First-principles data

| crystal | space group | case | theory | remark | result |
|---|---|---|---|---|---|
| AgGa7 | Fm-3m | neutral Ga interstitial, 32-atom cell | DFT (PBEsol) | - | electronic DOS in a window of about ±0.4 eV centered on the Fermi energy 0.385 states/eV per atom |
| Hg4Cd4S5Te3 | Pm | - | r²SCAN+D3(BJ) | - | computed E_gap (HOMO-LUMO) 0.000 eV |
| CoNi7Ge4 | Pm | neutral Ni vacancy (site 3 of 7), 24-atom cell | r²SCAN+rVV10 | - | electronic DOS in a window of about ±0.4 eV centered on the Fermi energy 0.492 states/eV per atom |
| L12 GaFe3 (311) | Pm-3m | 5.4 Å film | DFT (PBEsol) | - | electronic DOS in a window of about ±0.2 eV centered on the Fermi energy 0.862 states/eV per atom; spin polarization near EF -49.49 %; largest local spin magnetic moment μ_spin 2.734 μB |
| Bi5Sn2Sr4 (001) | P2/m | 9.9 Å film | r²SCAN+SOC | - | computed VBM–CBM gap 0.00 eV |
| Co3NiCu3 | Imm2 | (010) surface, 3.5 Å film | DFT (PBEsol) | - | computed VBM–CBM gap 0.00 eV |
| CuAgSb | P4/nmm | silicon substitutional on antimony (SiSb), 1 in 8 | r²SCAN+SOC | doubtful: it includes the strain energy of another functional's geometry | substitution energy E_sub 0.58 eV |
| Y4Zn3Ga | R-3m | neutral Y vacancy (next to 1 Ga and 7 Zn), 32-atom cell, from the pure elements | vdW-DF-C09 | doubtful: it includes the strain energy of another functional's geometry | formation energy 2.78 eV |
| RbSb (001) | P2_12_12_1 | 6.4 Å film | DFT (PBEsol) | - | EA 1.51 eV |
| InSb2Te4 | - | neutral missing indium atom (VIn) in a sheet, 28-atom cell | MS0 | - | E_vac − EF 4.54 eV |
| Zn4RhY | F-43m | - | PBEsol+DMFT | - | highest long-lived on-site d-electron moment in the paramagnetic (PM) phase 0.008 μB; maximum instantaneous local moment of a d shell 1.124 μB |
| NiYSi | I4_1md | neutral missing yttrium atom (VY), 30-atom cell | DFT (r2SCAN) | - | electronic DOS in a window of about ±0.4 eV centered on the Fermi energy 0.680 states/eV per atom |